## tetragonal ScTi2Cr3 intermetallic [P4/mmm], under biaxial strain of +3.6% in the (001) plane
SevenNet-l3i5 (machine-learned potential) results
volume: 15 Å3/atom

## hexagonal Ca3N2 (calcium nitride) [P63/mmc]
HSE06 results
calculated direct gap Eg,dir: 2.336 eV
median optical transition energy E_med: 5.829 eV
experiment: Ca3N2 (α, anti-bixbyite, Ia-3): band gap = 1.55 eV